Computed values

| crystal | case | method | remark | defect formation energy with EF halfway between the VBM and CBM [eV] | defect charge state q (EF at midgap) [e] | defect formation energy ΔHD,q (q = +4, EF = EV) [eV] | defect formation energy ΔHD,q (q = +2, EF = EV) [eV] |
|---|---|---|---|---|---|---|---|
| hawleyite (cadmium monosulfide) | Si interstitial (Si_i), with the pure elements as reservoirs | HSE | a lower state may be missing; the guest may have taken a host atom's site; not checked against measurements | 2.15 | 4 | -2.07 | 0.07 |